Computed values

Calculations on CsPdRuF6 in Imma with DFT (r2SCAN) yield an average volume per atom of 17.1 Å³/atom.
With r2SCAN+U, we obtain for the cesium nickel palladium fluoride Cs2NiPdF6 in R-3m, rhombohedral an average volume per atom of 16.8 Å³/atom.
With r2SCAN+U, we obtain for spinel magnesium ferrite a current spin polarization P (maximized over direction) of 0.0 %, a max. AM spin splitting of 0.00 eV, an average AM spin splitting of 0.000 eV and a stabilization energy of the best altermagnetic state over the best non-altermagnetic state of -15.1 meV per magnetic atom.
Calculations on Cs2NaTlH6 in Fm-3m with PBE0 yield an average volume per atom of 17.8 Å³/atom.
With r2SCAN+rVV10, we obtain for (SF2)(N3S3F3) in P1 an average volume per atom of 15.8 Å³/atom.
With r2SCAN+rVV10, we obtain for the rubidium iron gold chloride Rb2FeAuCl6 in I4/mmm, tetragonal a calculated energy band gap of 0.53 eV.
With hybrid DFT (HSE06), we obtain for Ca2ScAlO5 in Ima2 a calculated energy band gap of 5.18 eV.
Calculations on BiSb(BO3)2 in Pc with DFT (r2SCAN) yield a largest squared coupling factor of the thickness-shear mode of 21.7 %, a highest e31,f of a substrate-clamped film of 0.90 C m⁻² and a highest thin-film figure of merit for energy harvesting (e31,f²/ε) of 7.1 GPa.
With r2SCAN+U, we obtain for the thallium chromium chloride TlCrCl3 in C2/c, monoclinic a max. AM spin splitting of 0.10 eV, an average AM spin splitting of 0.032 eV and a stabilization energy of the best altermagnetic state over the best non-altermagnetic state of 0.0 meV per magnetic atom.
Calculations on Ca6Co9Ni4Pb in I4/mcm with DFT (r2SCAN) (remark: the magnetic order is undecided) yield a site magnetic moment (max.) of 1.95 Bohr magnetons, a μ_0M_s of 0.54 T, an absolute spin polarisation at the Fermi level of 52 % and a ferromagnetic stabilization energy relative to the lowest competing magnetic order of 2 meV per magnetic atom.
Calculations on the yttrium copper beryllium silicide YCu2BeSi in I4mm, tetragonal with DFT-PBE yield an average volume per atom of 15.0 Å³/atom.
Calculations on NeV2S4 in C2/m, monoclinic with DFT (r2SCAN) yield a density of 2.55 g/cm3, a formation energy ΔE_cp relative to the most competing phases of 42 meV atom⁻¹ and a cohesive energy of 3.89 eV atom⁻¹.
Calculations on V4O3(PO4)2 in P-1, triclinic with r2SCAN+rVV10 yield a density of 4.16 g/cm3, a formation energy ΔE_cp relative to the most competing phases of -10 meV atom⁻¹ and a cohesive energy of 6.06 eV atom⁻¹.
Calculations on the sodium copper indium iodide NaCu2InI6 in C2/m, monoclinic with r2SCAN+rVV10 yield a density of 5.23 g/cm3, a formation energy ΔE_cp relative to the most competing phases of 28 meV atom⁻¹ and a cohesive energy of 2.65 eV atom⁻¹.
Calculations on perovskite TlCrO3 with DFT (r2SCAN) yield an average volume per atom of 11.1 Å³/atom.
With DFT (r2SCAN), we obtain for KPtTl in Pnma a density of 9.30 g/cm3, a cohesive energy of 3.12 eV atom⁻¹ and a density of states at the Fermi level of 0.292 per eV per atom.
With hybrid DFT (HSE06), we obtain for ordered ThBr0.5Cl3.5 in Imm2, orthorhombic a calculated energy band gap of 2.56 eV.
With DFT (r2SCAN), we obtain for the potassium vanadium oxide KVO2 in Pna21, orthorhombic a site magnetic moment (max.) of 1.46 Bohr magnetons, a μ_0M_s of 0.36 T and a ferromagnetic stabilization energy relative to the lowest competing magnetic order of 15 meV per magnetic atom.
Calculations on Cs2CrI4Br in P4/mmm, tetragonal with r2SCAN+U (remark: the magnetic order is undecided) yield a site magnetic moment (max.) of 3.70 Bohr magnetons, a μ_0M_s of 0.00 T, an absolute spin polarisation at the Fermi level of 0.0 % and a ferromagnetic stabilization energy relative to the lowest competing magnetic order of -3 meV per magnetic atom.
Calculations on AgHgSI in P2221, orthorhombic with DFT (r2SCAN) yield a magnetization M of 0.00 Bohr magnetons per atom.
Calculations on BaMgMn4As4 in I4mm with DFT (r2SCAN) yield a site magnetic moment (max.) of 3.83 Bohr magnetons, a μ_0M_s of 0.00 T, an absolute spin polarisation at the Fermi level of 0.0 % and a ferromagnetic stabilization energy relative to the lowest competing magnetic order of -385 meV per magnetic atom.
Calculations on the cerium thorium oxide CeTh3O8 in I4/mmm, tetragonal with DFT (r2SCAN) yield a magnetization M of 0.00 Bohr magnetons per atom.
Calculations on the Mn-Sn-Bi compound Mn3SnBi2 in P63/mmc, hexagonal with DFT (r2SCAN) yield a density of 8.40 g/cm3, a formation energy ΔE_cp relative to the most competing phases of 23 meV atom⁻¹, a cohesive energy of 2.94 eV atom⁻¹ and a density of states at the Fermi level of 0.31 per eV per atom.
With r2SCANh, we obtain for KRuO2F in I41/a a formation energy per atom of -1.61 eV atom⁻¹.